Computed values

the aqueous conversion of [TiCl(H2O)5]³⁺ (octahedral, singlet) to [TiCl(H2O)6]³⁺ (pentagonal bipyramidal, singlet) (balanced by liquid water) was studied in ωB97M-V/SMD//B3LYP-D4 with 12 explicit outer waters and a learned potential's vibrations (remark: not checked against measurements; unsure by about 10 kJ/mol), where its standard free energy change ΔG° at 25 °C equals 40.0 kJ mol⁻¹.
the aqueous conversion of [ZnCl2(H2O)2] (tetrahedral, singlet) to [ZnCl2(H2O)3] (trigonal bipyramidal, singlet) (any H2O consumed or released counted as liquid water) was studied in PBE0-D3(BJ)/SMD//B3LYP-D4 with no outer waters (remark: not checked against measurements), where its standard free energy change ΔG° at 25 °C equals 6.1 kJ mol⁻¹.
Within PBE0-D3(BJ)/SMD//B3LYP-D4 with no outer waters, the aqueous conversion of [Ni(NO2)(H2O)4]⁺ (distorted octahedral, triplet, ligand bound by 2 O) to [Ni(NO2)(H2O)5]⁺ (octahedral, triplet, ligand bound by 1 N) (balanced by liquid water; ligand, in any protonation state: nitrite) (remark: not checked against measurements) is found to have a standard free energy change ΔG° at 25 °C of -3.8 kJ mol⁻¹.
the aqueous conversion of [Hf(C3H2O4)(OH)2(H2O)3] (distorted pentagonal bipyramidal, singlet, ligand bound by 2 carboxyl O) to [Hf(C3H3O4)(OH)3(H2O)2] (octahedral, singlet, ligand bound by 1 carboxyl O, protonated at carboxyl O) (balanced by liquid water; ligand, in any protonation state: malonate) was studied in LC-ωPBE-D3(BJ)/SMD//B3LYP-D4 with no outer waters (remark: not checked against measurements), where its standard free energy change ΔG° at 25 °C equals 13.0 kJ mol⁻¹.
the aqueous conversion of [Co(C3H10N2)(H2O)4]²⁺ (octahedral, quartet, ligand bound by 2 amine N) to [Co(C3H10N2)(H2O)3]²⁺ (trigonal bipyramidal, quartet, ligand bound by 2 amine N) (balanced by liquid water; ligand, in any protonation state: 1,3-diaminopropane) was studied in LC-ωPBE-D3(BJ)/SMD//B3LYP-D4 with no outer waters (remark: not checked against measurements), where its standard free energy change ΔG° at 25 °C equals 5.7 kJ mol⁻¹.
Within ωB97M-V/SMD//B3LYP-D4 with no outer waters, the aqueous conversion of [Ti(C5H7O2)(OH)3(H2O)] (distorted octahedral, singlet, ligand bound by 2 carbonyl O) to [Ti(C5H7O2)(OH)3] (trigonal bipyramidal, singlet, ligand bound by 2 carbonyl O) (balanced by liquid water; ligand, in any protonation state: acetylacetonate) (remark: not checked against measurements) is found to have a standard free energy change ΔG° at 25 °C of 5.8 kJ mol⁻¹.
the aqueous conversion of [Cu(C6H4N3)(H2O)4]⁺ (square pyramidal, doublet, ligand bound by 1 ring N) to [Cu(C6H4N3)(H2O)5]⁺ (octahedral, doublet, ligand bound by 1 ring N) (balanced by liquid water; ligand, in any protonation state: benzotriazole) was studied in LC-ωPBE-D3(BJ)/SMD//B3LYP-D4 with no outer waters (remark: not checked against measurements), where its standard free energy change ΔG° at 25 °C equals 6.8 kJ mol⁻¹.
the aqueous conversion of [VO2(H2PO4)(H2O)3] (octahedral, singlet, ligand bound by 1 phosphoryl O, protonated at phosphoryl O ×2) to [VO(H2PO4)(OH)2] (tetrahedral, singlet, ligand bound by 1 phosphoryl O, protonated at phosphoryl O ×2) (balanced by liquid water; ligand, in any protonation state: phosphate) was studied in ωB97M-V/SMD//B3LYP-D4 with 12 explicit outer waters and a learned potential's vibrations (remark: not checked against measurements; unsure by about 10 kJ/mol), where its standard free energy change ΔG° at 25 °C equals 8.0 kJ mol⁻¹.
the aqueous conversion of [Ga(C2H8N2)(H2O)4]³⁺ (octahedral, singlet, ligand bound by 2 amine N) to [Ga(C2H9N2)(OH)(H2O)4]³⁺ (octahedral, singlet, ligand bound by 1 amine N, protonated at amine N) (balanced by liquid water; ligand, in any protonation state: ethylenediamine) was studied in PBE0-D3(BJ)/SMD//B3LYP-D4 with no outer waters (remark: not checked against measurements), where its standard free energy change ΔG° at 25 °C equals 8.3 kJ mol⁻¹.
Within PBE0-D3(BJ)/SMD//B3LYP-D4 with no outer waters, the aqueous conversion of [Ga(C3H7NO2)(OH)(H2O)4]²⁺ (octahedral, singlet, ligand bound by 1 carboxyl O, protonated at amine N) to [Ga(C3H7NO2)(OH)(H2O)3]²⁺ (octahedral, singlet, ligand bound by 2 carboxyl O, protonated at amine N) (balanced by liquid water; ligand, in any protonation state: β-alaninate) (remark: not checked against measurements) is found to have a standard free energy change ΔG° at 25 °C of 5.7 kJ mol⁻¹.
Within LC-ωPBE-D3(BJ)/SMD//B3LYP-D4 with no outer waters, the aqueous conversion of [MnF(OH)(H2O)4] (octahedral, sextet) to [MnF(OH)(H2O)3] (trigonal bipyramidal, sextet) (any H2O consumed or released counted as liquid water) (remark: not checked against measurements) is found to have a standard free energy change ΔG° at 25 °C of -11.5 kJ mol⁻¹.
the aqueous conversion of [Ce(H3SiO4)(OH)(H2O)6]⁺ (dodecahedral, doublet, ligand bound by 1 O, protonated at O ×3) to [Ce(H3SiO4)(OH)(H2O)6]⁺ (square antiprismatic, doublet, ligand bound by 1 O, protonated at O ×3) (ligand, in any protonation state: silicate) was studied in ωB97M-V/SMD//B3LYP-D4 with 12 explicit outer waters and a learned potential's vibrations (remark: not checked against measurements; unsure by about 10 kJ/mol), where its standard free energy change ΔG° at 25 °C equals 14.0 kJ mol⁻¹.
Within ωB97M-V/SMD//B3LYP-D4 with no outer waters, the aqueous conversion of [La(C3H2O4)(H2O)8]⁺ (capped square antiprismatic, singlet, ligand bound by 1 carboxyl O) to [La(C3H2O4)(H2O)6]⁺ (square antiprismatic, singlet, ligand bound by 2 carboxyl O) (balanced by liquid water; ligand, in any protonation state: malonate) (remark: not checked against measurements) is found to have a standard free energy change ΔG° at 25 °C of -13.0 kJ mol⁻¹.
Within PBE0-D3(BJ)/SMD//B3LYP-D4 with no outer waters, the aqueous conversion of [Sb(C3H2O4)(OH)2(H2O)]⁻ (seesaw, singlet, ligand bound by 1 carboxyl O) to [Sb(C3H2O4)(OH)2]⁻ (seesaw, singlet, ligand bound by 2 carboxyl O) (balanced by liquid water; ligand, in any protonation state: malonate) (remark: not checked against measurements) is found to have a standard free energy change ΔG° at 25 °C of -11.0 kJ mol⁻¹.
Within LC-ωPBE-D3(BJ)/SMD//B3LYP-D4 with no outer waters, the aqueous conversion of [Sb(NO3)(OH)2(H2O)2] (distorted square pyramidal, singlet, ligand bound by 1 O) to [Sb(NO3)(OH)2(H2O)] (seesaw, singlet, ligand bound by 1 O) (balanced by liquid water; ligand, in any protonation state: nitrate) (remark: not checked against measurements) is found to have a standard free energy change ΔG° at 25 °C of -23.9 kJ mol⁻¹.
Within PBE0-D3(BJ)/SMD//B3LYP-D4 with no outer waters, the aqueous conversion of [Zn(HS)(H2O)4]⁺ (distorted trigonal bipyramidal, singlet) to [Zn(HS)(H2O)3]⁺ (tetrahedral, singlet) (balanced by liquid water; ligand, in any protonation state: sulfide) (remark: not checked against measurements) is found to have a standard free energy change ΔG° at 25 °C of -3.3 kJ mol⁻¹.
Within r²SCAN-D4/SMD//B3LYP-D4 with no outer waters, the aqueous conversion of [Ce(NH2O)(H2O)6]²⁺ (distorted dodecahedral, doublet, ligand bound by 1 O on N and 1 amine N) to [Ce(NH2OH)(OH)(H2O)6]²⁺ (square antiprismatic, doublet, ligand bound by 1 O on N, protonated at amine N) (balanced by liquid water; ligand, in any protonation state: hydroxylamine) (remark: not checked against measurements; Ce's f orbital was held fixed, which can move it by several kJ/mol) is found to have a standard free energy change ΔG° at 25 °C of 9.5 kJ mol⁻¹.
Within ωB97M-V/SMD//B3LYP-D4 with no outer waters, the aqueous conversion of [VO2(C4H4O6)(H2O)]⁻ (distorted trigonal bipyramidal, singlet, ligand bound by 1 alcohol O and 1 carboxyl O, protonated at alcohol O and carboxyl O) to [VO(C4H3O6)(OH)(H2O)]⁻ (octahedral, singlet, ligand bound by 1 alcohol O and 2 carboxyl O, protonated at alcohol O) (balanced by liquid water; ligand, in any protonation state: L-tartrate) (remark: not checked against measurements) is found to have a standard free energy change ΔG° at 25 °C of 12.4 kJ mol⁻¹.
the aqueous conversion of [Zn(H3SiO4)(H2O)5]⁺ (octahedral, singlet, ligand bound by 1 O, protonated at O ×3) to [Zn(H3SiO4)(H2O)4]⁺ (trigonal bipyramidal, singlet, ligand bound by 1 O, protonated at O ×3) (balanced by liquid water; ligand, in any protonation state: silicate) was studied in r²SCAN-D4/SMD//B3LYP-D4 with no outer waters (remark: not checked against measurements), where its standard free energy change ΔG° at 25 °C equals 9.5 kJ mol⁻¹.
Within LC-ωPBE-D3(BJ)/SMD//B3LYP-D4 with no outer waters, the aqueous conversion of C6H9NO6 (singlet, protonated at amine N and carboxyl O ×2) to C6H9NO6 (singlet, closed by a hydrogen bond from an acidic OH to another of its oxygens, protonated at carboxyl O ×3) (ligand, in any protonation state: nitrilotriacetate) (remark: not checked against measurements) is found to have a standard free energy change ΔG° at 25 °C of -1.5 kJ mol⁻¹.
the aqueous conversion of [Cu(H2O)6]²⁺ (octahedral, doublet) to [Cu(H2O)5]²⁺ (square pyramidal, doublet) (balanced by liquid water) was studied in LC-ωPBE-D3(BJ)/SMD//B3LYP-D4 with no outer waters (remark: not checked against measurements), where its standard free energy change ΔG° at 25 °C equals -0.2 kJ mol⁻¹.
the aqueous conversion of [Fe(C2H8NO)2(OH)2(H2O)2]³⁺ (octahedral, sextet, ligand bound by 2 alcohol OH, protonated at amine N ×2 and coordinated alcohol O ×2) to [Fe(C2H7NO)(C2H8NO)(OH)(H2O)3]³⁺ (octahedral, sextet, ligand bound by 1 alcohol O and 1 alcohol OH, protonated at amine N ×2 and coordinated alcohol O) (balanced by liquid water; ligand, in any protonation state: ethanolamine) was studied in ωB97M-V/SMD//B3LYP-D4 with 12 explicit outer waters and a learned potential's vibrations (remark: not checked against measurements; unsure by about 10 kJ/mol), where its standard free energy change ΔG° at 25 °C equals 2.0 kJ mol⁻¹.
the aqueous conversion of [In(C2H3N3)(OH)(H2O)4]²⁺ (octahedral, singlet, ligand bound by 1 ring N, protonated at ring N) to [In(C2H2N3)(H2O)6]²⁺ (pentagonal bipyramidal, singlet, ligand bound by 1 ring N) (balanced by liquid water; ligand, in any protonation state: 1,2,3-triazole) was studied in LC-ωPBE-D3(BJ)/SMD//B3LYP-D4 with no outer waters (remark: not checked against measurements), where its standard free energy change ΔG° at 25 °C equals 36.2 kJ mol⁻¹.
Within ωB97M-V/SMD//B3LYP-D4 with 12 explicit outer waters and a learned potential's vibrations, the aqueous conversion of [Sn(NH3)(H2O)5]²⁺ (pentagonal pyramidal, singlet) to [Sn(NH3)(H2O)4]²⁺ (square pyramidal, singlet) (any H2O consumed or released counted as liquid water) (remark: not checked against measurements; unsure by about 10 kJ/mol) is found to have a standard free energy change ΔG° at 25 °C of 9.0 kJ mol⁻¹.